First-principles data

Calculations on CdKAs in P63/mmc (element: K) with r2SCAN, harmonic yield a one-dimensional root-mean-square displacement of potassium at 298 K from r2SCAN of 0.152 Å.